Q: What does TM give for a neutral Mg-on-Al antisite in Mg3RhAl3Si2 (space group P31m) (54-atom cell, from the pure elements) (remark: doubtful: it includes the strain energy of another functional's geometry)?
A: The defect formation enthalpy ΔHf is 0.5 eV.

Q: What does PET-MAD-S 1.6 (machine-learned potential) give for a neutral Cd-on-Hg antisite (Cd_{Hg}) (site 1 of 2) in CdHg2ZnTe4 (space group #1) (relative to the pure elements, supercell of 32 atoms)?
A: The defect formation enthalpy ΔHf is -0.7 eV.

Q: What does AM05 give for neutral O at an interstitial site (O_{i}) in Ti6In2N (space group #164) (relative to the pure elements, supercell of 27 atoms) (remark: doubtful: it includes the strain energy of another functional's geometry)?
A: The defect formation enthalpy ΔHf is -3.7 eV.

Task: estimate the PBEsol result for a neutral Hf vacancy in Hf3Zr3In (space group P63/m) (28-atom cell, from the pure elements).
Answer: defect formation enthalpy ΔHf 2.1 eV

Task: estimate the PBEsol result for a neutral Pd vacancy (11-fold site) in ScPd5S (space group P4/mmm) (28-atom cell, from the pure elements).
Answer: defect formation enthalpy ΔHf 1.1 eV

Task: estimate the r2SCAN result for a neutral vacancy on the Nb sublattice (v_{Nb}) in Nb2V3Al (space group #166) (relative to the pure elements, supercell of 24 atoms).
Answer: defect formation enthalpy ΔHf 4.3 eV

Task: estimate the r2SCAN result for a neutral Pb vacancy in Cs2Pb2STe2 (space group C2/m) (28-atom cell, from the pure elements).
Answer: defect formation enthalpy ΔHf 1.1 eV

Task: estimate the PBEsol result for a neutral Cd vacancy (site 3 of 7) in Cd7ZnS5Se3 (space group P3m1) (48-atom cell, from the pure elements).
Answer: defect formation enthalpy ΔHf 3.9 eV

Task: estimate the PET-OMat-S (machine-learned potential) result for a neutral vacancy on the Zn sublattice (V_{Zn}) in LaCu2Zn2 (space group #139) (relative to the pure elements, supercell of 25 atoms).
Answer: defect formation enthalpy ΔHf 1.1 eV

Q: What does PBEsol give for a neutral W-on-Ag antisite (W_{Ag}) (next to 4 Ag, 6 Mo and 2 W) in WMoIrAg (space group #25) (relative to the pure elements, supercell of 32 atoms)?
A: The defect formation enthalpy ΔHf is -0.5 eV.

Task: estimate the r2SCAN+D3(BJ) result for a neutral Cd self-interstitial (Cd_{i}) in Cd2Zn4S5Se (space group #8) (relative to the pure elements, supercell of 36 atoms).
Answer: defect formation enthalpy ΔHf 3.5 eV

Q: What does PBEsol give for a neutral Co-on-Sn antisite (Co_{Sn}) (next to 2 Ag, 1 Au, 3 Co and 3 Sn) in Co2AuAgSn4 (space group #10) (relative to the pure elements, supercell of 32 atoms)?
A: The defect formation enthalpy ΔHf is 2.1 eV.

Q: What does PBEsol+D3 give for a neutral Al-on-As antisite (Al_{As}) (site 6 of 6) in GaAl2As3 (space group #6) (relative to the pure elements, supercell of 24 atoms) (remark: doubtful: it includes the strain energy of another functional's geometry)?
A: The defect formation enthalpy ΔHf is 3.2 eV.

Task: estimate the SOGGA result for a neutral Pt-on-Ga antisite (Pt_{Ga}) (site 2 of 2) in MgPt12Ga3 (space group #123) (relative to the pure elements, supercell of 32 atoms) (remark: doubtful: it includes the strain energy of another functional's geometry).
Answer: defect formation enthalpy ΔHf 2.2 eV

Task: estimate the LDA result for a neutral He interstitial in WPt6Zn (space group P4/mmm) (32-atom cell, from the pure elements) (remark: doubtful: it includes the strain energy of another functional's geometry).
Answer: defect formation enthalpy ΔHf 3.8 eV

Q: What does PBEsol give for a neutral Y vacancy in Rb2KYF6 (space group P21/c) (40-atom cell, from the pure elements)?
A: The defect formation enthalpy ΔHf is 18.5 eV.